Calculated properties

formula, system, theory, largest bromine–vanadium–oxygen bond angle [degrees]
gaseous VOBr3⁺, "doublet, cation of: tribromooxovanadium", ωB97X-D3(BJ), 112